Calculations on K2O6SbTa (space group Fm-3m, no. 225) with G0W0 with spin-orbit coupling yield a theoretical band gap of 5.08 eV.

With DFT-r2SCAN, we obtain for CsLaNi4P4 (space group P4/nmm, no. 129) a formation energy of -0.81 eV per atom.